r2SCAN meta-GGA run on Sr6HfO8 (Fm-3m), (210) slab, O termination above Sr4O2, from the bulk band edges finished: IP = 4.15 eV
r2SCAN+rVV10 run on Cs3AlAs2 (P2_1/c), (10-1) slab, Cs termination above Cs and 2 Cs, from the bulk band edges finished: IP = 1.90 eV
r2SCAN+U run on Th2S3-type Ti2O3 (Pnma), (101) surface, ending in O over O and Ti, from the bulk band edges finished: IP = 4.42 eV
r2SCAN+U run on CaMnF6 (Fm-3m), (311) slab, F termination above half a plane of Ca and 2 F, from the bulk band edges finished: IP = 9.80 eV
r2SCAN meta-GGA run on Hf2Pd2InSb (I-42d), (001) slab, half a plane of Pd termination above Hf2InSb, from the bulk band edges finished: IP = 4.29 eV
HSE06 hybrid DFT run on Mg4TeSe3 (R3m), (11-20) slab, Mg4TeSe3 termination above Mg4TeSe3, from the bulk band edges finished: IP = 5.85 eV
HSE06 hybrid DFT run on Cu4FeGe2S7 (C2), (100) slab, CuS termination above CuS and GeS, from the bulk band edges finished: IP = 6.02 eV
r2SCAN meta-GGA run on LiSr4B3N6 (Im-3m), (100) slab, half a plane of Sr termination above N, from the bulk band edges (remark: The ionisation energy lies outside the usual range, so it may be wrong) finished: IP = 1.58 eV